DFT results

Calculations on monoclinic (P21/c) Hf0.5Zr0.5O2 with Gd on 12.5% of the cation sites and compensating vacancies on 3.12% of the O sites (stress-free, one quasi-random Hf14Zr14Gd4O62 cell) with r2SCAN+rVV10 (remark: not checked against measurements) yield a Hill bulk modulus of 182 GPa and a Hill shear modulus of 88 GPa.